Calculated properties

a V_O filled by one H in amorphous Sn-Zn-O, Sn:Zn = 2:1 (site mean, E_F set to the CBM, μ values = ½E(O₂) and ½E(H₂)) was studied in HSE (remark: a learned potential made the glass; not checked against measurements; some of its traps are shallow in r2SCAN, and may ionise in a larger cell; at some sites another trap is over 1 eV lower), where its ΔE_f (charge -1) equals 4.26 eV.
interstitial hydrogen close to the interface of a-HfO₂ on 1L WS₂ (6.0 Å into the amorphous HfO2 from interface 1, bonded to 1 O at charge +1, bonded to 2 Hf at charge -1, Fermi level at the VBM of monolayer WS2, against H2 molecules) was studied in HSE06+D3(BJ) (remark: one site in one model; not converged with the cell's size; its depth differs with its charge; not checked against measurements), where its ΔE_f, charge state +1 equals -2.28 eV.
interstitial H in the HfO₂/Ge(001) interface region (5.3 Å into the Ge from interface 2, the lower (001) face of Ge against HfO2, bonded to 2 Ge at charge +1, bonded to 1 Ge at charge -1, Fermi level at the VBM of Ge, against H2 molecules) was studied in HSE (remark: one site in one model; not checked against measurements), where its ΔE_f, charge state 0 equals 1.69 eV and its ΔE_f, charge state -1 equals 1.91 eV.
OH adsorbed on CH₃C-precovered Ir(111) with 5.8 CH₃C per nm² (supercell area of 1.03 nm²) was studied in r2SCAN+rVV10//rev-vdW-DF2 (remark: the same calculation in rev-vdW-DF2 missed its lab check on clean surfaces), where its formation energy (reference species: H₂O(g), H₂(g)) equals 0.11 eV and its adsorption energy difference from the bare surface (positive if weaker) equals 0.02 eV.
Al(dmap)I adsorbed on Al-terminated Ni2Al3(10-11) (dmap: 1-dimethylamino-2-propoxide) was studied in r2SCAN+rVV10//rev-vdW-DF2 (remark: the same calculation in rev-vdW-DF2 missed its lab check), where its formation energy with respect to solid Al and gas-phase CH₄, H₂O, NH₃, HI and H₂ equals 0.43 eV.
Within r2SCAN+rVV10//rev-vdW-DF2, CCHCHCHCCHCHC/Pt(111) (remark: the same calculation in rev-vdW-DF2 missed its lab check) is found to have a formation energy (reference species: CH₄(g), H₂(g)) of 9.02 eV.
Ru(dmbd) adsorbed on Al/Ru-terminated RuAl(110) (dmbd: 2,3-dimethylbutadiene) was studied in r2SCAN+rVV10//rev-vdW-DF2 (remark: the same calculation in rev-vdW-DF2 missed its lab check; the slab's lower magnetic state isn't used), where its reaction energy of formation from solid ruthenium, gaseous CH₄ and gaseous H₂ equals 5.41 eV.
Within optB88-vdW//rev-vdW-DF2, SiCl adsorbed on Si-terminated Mo3Si(110) precovered with 11.8 O per nm² (1.35 nm² cell) (remark: the same calculation in rev-vdW-DF2 missed its lab check on clean surfaces; the surface itself rearranges; the layer rearranges into a higher form than its reference, and a lower one may exist; an adsorbed state may be short-lived; the layer has a lower arrangement that the search missed) is found to have an E_form (ref. SiH₄(g), HCl(g), H₂(g)) of -0.55 eV.
Within r²SCAN, O-site N in amorphous Ga-Zn mixed oxide ([Ga]:[Zn] = 5:1) (O site originally coordinated by two Ga (1.81, 1.92 Å) and one Zn (2.02 Å), Fermi level at the CBM, referenced to ½N₂ and ½O₂) (remark: a learned potential made the glass; not checked against measurements, and a related check on crystals missed; a single hole may be bound too weakly; one site in one model) is found to have a ΔE_f (charge 0) of 4.38 eV.
Ni(CH3CH(CH2)NCHCHNCH(CH3)CH3)(iPr-dad) adsorbed on Al-terminated NiAl(100) (iPr-dad: 1,4-diisopropyl-1,4-diazabutadiene) was studied in r2SCAN+rVV10//rev-vdW-DF2 (remark: the same calculation in rev-vdW-DF2 missed its lab check), where its formation energy taking Ni(s), CH₄(g), NH₃(g) and H₂(g) as the reference states equals 11.14 eV.
SiI₂N(CH₃)₂ on (110)-oriented tetragonal MoSi₂ with a mixed Mo/Si terminating layer was studied in RPBE//rev-vdW-DF2 (remark: the same calculation in rev-vdW-DF2 missed its lab check; an adsorbate has partly split; some starts fell apart, so it may be short-lived), where its E_f vs. CH₄(g), NH₃(g), SiH₄(g), HI(g) and H₂(g) equals -0.62 eV.
Within rev-vdW-DF2, SiH2CH3 adsorbed on Si-terminated IrSi(011) (axes b < a < c) precovered with 4.4 PF3 per nm² (supercell area of 1.57 nm²) (remark: this method missed its lab check on clean surfaces) is found to have an E_form (ref. CH₄(g), SiH₄(g), H₂(g)) of -0.33 eV and an adsorption energy difference from the bare surface (positive if weaker) of 1.00 eV.